DFT results

When Pt substituting for Pd in PdCu3N [Pm-3m] (1 in 8) is calculated with rev-vdW-DF2 (remark: doubtful: it includes the strain energy of another functional's geometry), the ΔE_sub is 0.43 eV. When F replacing O (site 1 of 3) in Co5Ba5O14 [No. 164] (1 out of 14) is calculated with mBEEF (remark: doubtful: it includes the strain energy of another functional's geometry), the ΔE_sub is -2.18 eV.